{"formula": "the gas-phase reaction ZrCl3 → ZrCl2 + Cl", "xc": "ωB97M-V//PBE0-D3(BJ)", "remark": "not checked against measurements; a ground state's spin is unsure", "bond dissociation enthalpy at 298 K [kJ/mol]": 513.1, "Gibbs energy of reaction at 298 K and 1 bar [kJ/mol]": 473, "Gibbs energy of reaction at 500 K and 1 bar [kJ/mol]": 445, "Gibbs energy of reaction at 700 K and 1 bar [kJ/mol]": 417}
{"formula": "amorphous InGaZnO4 with 6.9 OH per nm²", "case": "HfCl4 adsorbed on a full inhibitor layer of aniline (bound by aniline + OH* → C6H6N* + H2O; 4.3 per nm²), less one molecule per cell,, 1.16 nm² cell", "xc": "HSE06-D3(BJ)//r2SCAN+rVV10", "remark": "not checked against measurements; includes a rearrangement of the surface; one patch of a glass that a learned potential made; the slab has a lower form", "molecular adsorption energy (negative if bound) [eV]": -1.38}
{"formula": "anatase-phase TiO2 in which 4 In and 4 Sb replace Ti atoms in a cell of 8 formula units", "case": "most stable configuration found, cell and ions fully relaxed, I-4m2 symmetry", "xc": "r2SCAN+rVV10", "remark": "not checked against measurements", "share of O in the valence band edge": 0.99, "share of O in the conduction band edge": 0.37, "share of Sb in the conduction band edge": 0.32, "share of In in the conduction band edge": 0.31}
{"formula": "wurtzite aluminium nitride", "case": "Be_Al, charge state -1, free-carrier scattering neglected, defect concentration 1 × 10²⁰ cm⁻³, T = 300 K, RTA", "xc": "r2SCAN + T-matrix and Boltzmann transport", "remark": "this method missed its lab check on dopants that give free carriers; the defect's scattering is probably a little low", "phonon frequency (below which 50% of the heat is carried) [THz]": 4.4, "phonon mean free path (below which 50% of the heat is carried) [nm]": 410}
{"formula": "oxygen-vacancy–hydrogen complex near the interface of an amorphous HfO2 film on amorphous SiO2", "case": "distance from interface 1 into the amorphous HfO2: 0.3 Å", "xc": "HSE06", "remark": "one site in one model; a metastable level; this method missed its lab check", "transition level above valence band of amorphous HfO2 (+1/0) [eV]": 4.70}
{"formula": "CoSi2", "sg": "Fm-3m", "case": "Fe on Co's site", "xc": "r2SCAN + defect scattering theory", "remark": "not checked against measurements", "residual resistivity in the dilute limit [μΩ cm per at.%]": 1.18}
{"formula": "pristine TiN(100)", "case": "S atom (bonded to H and C, and to Ti of the surface) of intact adsorbed BuSH, coverage 0.86 × 10¹⁴ cm⁻²", "xc": "r2SCAN on r2SCAN+rVV10 geometries", "Bader charge of S (ground state) [e]": -0.04, "Bader charge of S (with the core hole, counting its charge) [e]": -0.20, "adsorbate's gain of Bader electrons with the core hole (which overstates the charge transfer)": 0.86}
{"formula": "monoclinic gallia", "case": "nearest-neighbor Be_Ga–S_O pair, charge +3, at a 6-fold site of Ga and a 4-fold site of O, C1 but nearly Cs symmetry, local vibrational mode: the 3rd highest of 3", "xc": "r2SCAN", "remark": "its lab check passed, but had no case like this; the structure may be metastable in r2SCAN; may lie within the host's longitudinal optical band", "isotope shift of the harmonic wavenumber (³⁴S in place of ³²S at the defect's S) [cm-1]": -0.8, "isotope shift of the harmonic wavenumber (¹⁸O in place of ¹⁶O at an O 1.58 Å from the defect's Be) [cm-1]": -12.8}
{"formula": "gas-phase dissociative ionization e⁻ + GaH2(NHMe) → GaH(NHMe) + H⁺ + 2 e⁻", "xc": "PBE0-D3(BJ)//ωB97X-D3(BJ)", "remark": "not checked against measurements", "thermochemical threshold energy at 0 K [eV]": 16.98}
{"formula": "gaseous ZrMe(OMe)", "case": "name: methoxo(methyl)zirconium", "xc": "B2GP-PLYP-D3(BJ)//ωB97X-D3(BJ)", "remark": "not checked against measurements; a ground state's spin is unsure", "vertical ionization energy [eV]": 6.16, "adiabatic ionization energy [eV]": 5.78}
{"formula": "gaseous RuFCl2", "case": "name: dichlorofluororuthenium", "xc": "binary-encounter-Bethe (BEB) theory on Hartree-Fock orbitals with an ωB97M-V threshold", "remark": "not checked against measurements; Hartree-Fock's electronic state may differ from DFT's", "total electron-impact ionization cross section at 12 eV [Å²]": 0.0981, "total electron-impact ionization cross section at 15 eV [Å²]": 0.909, "total electron-impact ionization cross section at 20 eV [Å²]": 3.18, "total electron-impact ionization cross section at 30 eV [Å²]": 6.66, "total electron-impact ionization cross section at 50 eV [Å²]": 9.77, "total electron-impact ionization cross section at 70 eV [Å²]": 10.6}
{"formula": "bare Mo(110)", "case": "reaction Mo(MeCp)(CO)2(NO) → O* + C8H7MoNO2* (Mo(MeCp)(CO)2(NO) = dicarbonyl(methylcyclopentadienyl)(nitrosyl)molybdenum) at a full inhibitor layer of (dimethylamino)trimethylsilane (bound by SiMe3(NMe2) → SiC5H14N* + ½ H2; 2.0 per nm²), less one molecule per cell,, 1.54 nm² cell", "xc": "r2SCAN+rVV10", "remark": "not checked against measurements; an unconfirmed saddle", "transition-state energy (relative to the separated reactants) [eV]": -6.84, "activation barrier (from the adsorbed state) [eV]": 0.04, "shift of the transition-state energy by the inhibitor (inhibited less uninhibited surface, each at its best site) [eV]": -0.06}
{"formula": "amorphous Si2N2O surface terminated with 1.7 NH2, 3.4 OH and 3.4 NH groups per nm²", "case": "reaction O-H* + HfCl4 → O-HfCl3* + HCl at a full inhibitor layer of (dimethylamino)trimethylsilane (bound by SiMe3(NMe2) + H* → SiC3H9* + C2H7N; 2.5 per nm²), less one molecule per cell,, supercell area 1.18 nm², p_gas = 10 Pa", "xc": "transition-state theory on rev-vdW-DF2//r2SCAN+rVV10", "remark": "not checked against measurements; its edge-sharing tetrahedra may be unusually reactive; no saddle was found; one patch of a glass that a learned potential made; the products lie above the transition state; the slab has a lower form; with estimated vibrations", "log10 of the reaction probability per collision (250 °C)": -3.1}
{"formula": "WPt2", "sg": "Immm", "case": "r2SCAN structure, axes a < b < c", "xc": "PBEsol", "product ρλ of resistivity and mean free path (constant mean free path, along a) [×10⁻¹⁶ Ω m²]": 5.03, "product ρλ of resistivity and mean free path (constant mean free path, along b) [×10⁻¹⁶ Ω m²]": 11.4, "product ρλ of resistivity and mean free path (constant mean free path, along c) [×10⁻¹⁶ Ω m²]": 18.6, "product ρλ of resistivity and mean free path (constant mean free path, from the conductivity's mean over directions) [×10⁻¹⁶ Ω m²]": 8.82}
{"formula": "a-Si3N4 slab terminated by NH2 (4.3 nm⁻²) and NH (4.3 nm⁻²)", "case": "bis(ethylcyclopentadienyl)ruthenium adsorbed on a full inhibitor layer of hexafluoroacetylacetone (enol) (bound by Hhfac + NH2* → C5HO2F6* + NH3; 1.7 per nm²), less one molecule per cell,, supercell area of 1.16 nm²", "xc": "transition-state theory on rev-vdW-DF2//r2SCAN+rVV10", "remark": "not checked against measurements; one patch of a glass that a learned potential made; the slab has a lower form; with estimated vibrations", "Arrhenius activation energy of molecular desorption (250 °C) [eV]": 0.97, "log10 of the rate constant of molecular desorption in s⁻¹ (150 °C)": 6.7, "log10 of the rate constant of molecular desorption in s⁻¹ (250 °C)": 8.9, "log10 of the rate constant of molecular desorption in s⁻¹ (350 °C)": 10.4}
{"formula": "zinc-blende indium(III) phosphide", "case": "Ge_P, lowest-energy structure taken separately for each charge", "xc": "r2SCAN", "transition level above valence band (0/-1) [eV]": 0.12, "pressure coefficient of the transition level's height above the valence band (0/-1) [meV/GPa]": -2, "pressure coefficient of the transition level's depth below the conduction band (0/-1) [meV/GPa]": 88, "measured": "InP (F-43m): defect level above the valence band = 210 meV (for Ge, acceptor, P site)"}
{"formula": "the gas-phase dissociation GeH2Cl → GeH2 + Cl", "xc": "r2SCAN-D4//ωB97X-D3(BJ)", "remark": "not checked against measurements", "bond dissociation energy at 0 K [eV]": 3.27}
{"formula": "the fifth transition state in the aqueous cleavage of the Si-O bond of Si(NHSiH3)2(OH)-OSiH3 (a cluster model of silicon oxynitride) by HF with H3O⁺", "case": "3 further explicit waters, etchant at 1 mol/L, its parts already together, associative path; at this point: Si-O breaks", "xc": "ωB97M-V/SMD//B3LYP-D4", "Si-O Wiberg bond order (bond to the leaving group)": 0.07, "intrinsic atomic orbital charge on the central Si [e]": 1.87, "intrinsic atomic orbital charge on the leaving O [e]": -0.90}
{"formula": "amorphous In-Ga-Zn oxide (In:Ga:Zn = 1:3:6)", "case": "Ga atom (bonded to 4 O at 1.84 to 1.87 Å), defect-free, quenched sample 4", "xc": "r2SCAN with semicore states", "remark": "such values missed their lab check; a learned potential made the glass", "quadrupole coupling C_Q of ⁷¹Ga [MHz]": -10.2}
{"formula": "Nb(SH)2 → Nb(SH) + SH (gas phase)", "xc": "PBE0-D3(BJ)//ωB97X-D3(BJ)", "remark": "not checked against measurements", "bond dissociation energy at 0 K [eV]": 3.64}
{"formula": "third transition state in the aqueous cleavage of the B-O bond of BF2-OSi(OH)3 (a cluster model of borosilicate glass) by F⁻", "case": "3 further explicit waters, etchant at 1 mol/L, associative path; at this point: B-F forms and B-O breaks", "xc": "B3LYP-D4/C-PCM", "B-O distance (bond to the leaving group) [Å]": 2.619, "magnitude of the imaginary frequency [cm-1]": 167, "B-F distance (forming bond) [Å]": 2.451, "angle between the forming bond and the bond to the leaving group [degrees]": 165}
{"formula": "isolated neutral Br–Xe atom pair", "case": "lowest electronic state found, relative to the separated-atom limit", "xc": "scalar-relativistic r2SCAN", "remark": "not checked against measurements", "interaction energy (0.7 Å apart) [eV]": 946.0, "interaction energy (0.8 Å apart) [eV]": 577.6, "interaction energy (0.9 Å apart) [eV]": 365.0, "interaction energy (1 Å apart) [eV]": 241.0, "interaction energy (1.1 Å apart) [eV]": 164.4, "interaction energy (1.2 Å apart) [eV]": 114.2}
{"formula": "gaseous AlMe2(nPr)", "case": "name: dimethyl(propyl)aluminium", "xc": "binary-encounter-Bethe (BEB) theory on Hartree-Fock orbitals with an ωB97M-V threshold", "remark": "not checked against measurements", "electron-impact ionization rate coefficient (Maxwellian electrons, kT = 2 eV) [m³/s]": 4e-16, "electron-impact ionization rate coefficient (Maxwellian electrons, kT = 3 eV) [m³/s]": 3.3e-15, "electron-impact ionization rate coefficient (Maxwellian electrons, kT = 5 eV) [m³/s]": 2.3e-14, "electron-impact ionization rate coefficient (Maxwellian electrons, kT = 10 eV) [m³/s]": 1.2e-13}
{"formula": "non-crystalline In–Ga–Zn oxide with [In]:[Ga]:[Zn] = 4:2:3", "case": "Zn atom (bonded to 4 O at 1.91 to 2.17 Å), non-defective cell, melt-quench realization 1", "xc": "r2SCAN", "remark": "such values missed their lab check; a learned potential made the glass", "quadrupole coupling C_Q of ⁶⁷Zn [MHz]": -20.6, "field-gradient asymmetry η": 0.86}